Calculations on Sn8C7Ge in P3m1 (+1.6% biaxial strain in the (0001) plane, other dimensions held) with rev-vdW-DF2 yield a density of states within about 0.4 eV of the Fermi level of 0.127 states/eV per atom and a mean in-plane stress, positive in tension of 3.814 GPa.
With rSCAN, we obtain for TiW2NbO8 in Pmmm a density of states within about 0.4 eV of the Fermi level of 0.477 states/eV per atom.
With vdW-DF2, we obtain for ordered HfW0.5Mo1.5N3 in P3m1 (-1.6% uniaxial deformation along [0001]) a density of states within about 0.4 eV of the Fermi level of 0.415 states/eV per atom.
With GGA-PBEsol, we obtain for ZrHf5C6 in C2/m a density of states within about 0.4 eV of the Fermi level of 0.149 states/eV per atom.